Computed values

With r2SCAN+D3(BJ), we obtain for orthorhombic TaVSn<sub>2</sub> (Imm2) an E<sub>form</sub> of 0.00 eV atom⁻¹. With DFT-PBEsol, we obtain for LuRhPt (Imma) an E<sub>form</sub> of -0.90 eV atom⁻¹. Calculations on ZrNbAl4 (P6/mmm) with DFT-PBEsol yield an E<sub>form</sub> of -0.30 eV atom⁻¹. Calculations on orthorhombic MgCuZn<sub>3</sub>O<sub>5</sub> (Imm2) with DFT-r2SCAN yield an E<sub>form</sub> of -1.62 eV atom⁻¹. With DFT-PBEsol, we obtain for LuLiO2 (P63/mmc) an E<sub>form</sub> of -2.87 eV atom⁻¹. With DFT (LDA), we obtain for trigonal ZnWF<sub>6</sub> (P312) (remark: doubtful: a missing or small moment may come from starting with too little spin, or none) an E<sub>form</sub> of -2.43 eV atom⁻¹. With optB88-vdW, we obtain for rhombohedral MgHgZn<sub>2</sub>Te<sub>4</sub> (R3m) (remark: doubtful: it includes the strain energy of another functional's geometry) an E<sub>form</sub> of -0.45 eV atom⁻¹. Calculations on hexagonal Hf<sub>4</sub>InGeN<sub>2</sub> (P-6m2) with r2SCAN+SOC yield an E<sub>form</sub> of -1.16 eV atom⁻¹. With DFT-r2SCAN, we obtain for monoclinic Na<sub>2</sub>Pt<sub>2</sub>P<sub>2</sub>SO<sub>7</sub> (Cm) an E<sub>form</sub> of -1.57 eV atom⁻¹. With DFT-r2SCAN, we obtain for rhombohedral Bi<sub>2</sub>TeS (R3m) an E<sub>form</sub> of -0.04 eV atom⁻¹. Calculations on cubic Ca<sub>2</sub>PdRh (Fm-3m) with revTPSS yield an E<sub>form</sub> of -0.33 eV atom⁻¹. With optB88-vdW, we obtain for tetragonal Sn<sub>4</sub>CdS<sub>3</sub>Se<sub>2</sub> (I4mm) (remark: doubtful: it includes the strain energy of another functional's geometry) an E<sub>form</sub> of -0.54 eV atom⁻¹. With DFT-PBEsol, we obtain for rhombohedral Mg<sub>5</sub>S<sub>4</sub>Se (R3m) an E<sub>form</sub> of -1.37 eV atom⁻¹. With LAK, we obtain for Ba2ZrTiN4 (P4mm) an E<sub>form</sub> of -1.50 eV atom⁻¹. With LAK, we obtain for tetragonal LaNiZnGa<sub>2</sub> (I-4m2) (remark: doubtful: it includes the strain energy of another functional's geometry) an E<sub>form</sub> of -0.50 eV atom⁻¹. Calculations on monoclinic PdTa<sub>2</sub>S<sub>4</sub>Se<sub>2</sub> (C2/m) with rVV10 yield an E<sub>form</sub> of -0.85 eV atom⁻¹. With SevenNet-l3i5 (machine-learned potential), we obtain for MgZr3 (Pmmn) an E<sub>form</sub> of 0.03 eV atom⁻¹. Calculations on hexagonal Nb<sub>2</sub>Si (P-62m) with PET-OMAD-S (machine-learned potential) yield an E<sub>form</sub> of -0.58 eV atom⁻¹. With DFT-HSE06, we obtain for orthorhombic ZrTi<sub>2</sub>C (Cmmm) an E<sub>form</sub> of -0.51 eV atom⁻¹. Calculations on LaAuAl6 (P4/mmm) with DFT (LDA) yield an E<sub>form</sub> of -0.41 eV atom⁻¹. Calculations on hexagonal KZnSb (P6<sub>3</sub>/mmc) with SevenNet-0+D3(BJ) (machine-learned potential) yield an E<sub>form</sub> of -0.39 eV atom⁻¹. Calculations on CdMgSSe (P3m1) with DFT-r2SCAN yield an E<sub>form</sub> of -1.16 eV atom⁻¹. Calculations on orthorhombic SnMoTe<sub>4</sub> (Pmmn) with SCAN+rVV10 yield an E<sub>form</sub> of 0.02 eV atom⁻¹. Calculations on NbMoAgAl5 (Pmm2) with MACE-MPA-0 (machine-learned potential) yield an E<sub>form</sub> of -0.27 eV atom⁻¹.